First-principles data

## Zr₂Ir (No. 140), under +4.5% shear between [100] and [001]
PET-OMat-S (machine-learned potential) results
remark: without LO-TO splitting
ω_max(Γ): 193 cm⁻¹

## Cu2SnSiO6 (Pmm2), on the lattice of Cu2SnGeO6
rVV10 results
lowest q = 0 optical phonon frequency ν_opt (minus sign if imaginary): 29.81 cm⁻¹

## Zn₂SnGeAs₄ (No. 82)
SevenNet-l3i5 (machine-learned potential) results
G_VRH: 19.97 GPa
VRH Young's modulus: 53.42 GPa
stiffness matrix element C11: 73.33 GPa
stiffness matrix element C12: 46.25 GPa
stiffness matrix element C13: 44.71 GPa
stiffness matrix element C33: 75.76 GPa

## GeClBr (No. 12), P = 1 GPa
RS-DDH results
calculated energy gap: 3.67 eV

## Lu₃ScIn₄ (No. 139)
r2SCAN meta-GGA results
cell volume per atom: 24.0 Å3/atom

## K₂NaNbO₄ (No. 82)
MVS results
calculated lowest direct bandgap: 4.963 eV

## PbCd₃Se₄ (No. 8)
r2SCAN+rVV10 results
cell volume per atom: 28.5 Å3/atom

## CsRbBr2 (P4/mmm)
r2SCAN meta-GGA results
heat of formation: -2.09 eV/atom